DFT results

When orthorhombic Pd2AsP2Se (P2_12_12) is calculated with r2SCAN, the modulus of rigidity is 46 GPa and the Young's modulus (Y) is 119 GPa.
When the (10-12) surface of hexagonal ZrGa2 (P6_3/mmc) is calculated with r2SCAN, the specific surface energy is 1.54 J/m².
When PbV2O7 (P-31c) is calculated with r2SCAN, the formation enthalpy is -2.03 eV per atom.
When the (0 0 1) surface of monoclinic KTlGa2S4 (C2/c) is calculated with r2SCAN+rVV10, the specific surface energy is 0.29 J/m².
When rhombohedral K2BiNbO6 (R3) is calculated with r2SCAN, the modulus of rigidity is 29 GPa and the Young's modulus (Y) is 77 GPa.
When orthorhombic Cs2LiCuTe2 (Ibam) is calculated with HSE06, the theoretical band gap Eg is 2.11 eV.
We ran HSE06 on monoclinic La2ZnP4 (P2_1) and found that its mean atomic volume is 22.2 Å³/atom.
We ran r2SCAN+rVV10 on orthorhombic PaFe (Cmcm) (NSP calculation) and found that its incompressibility is 151 GPa.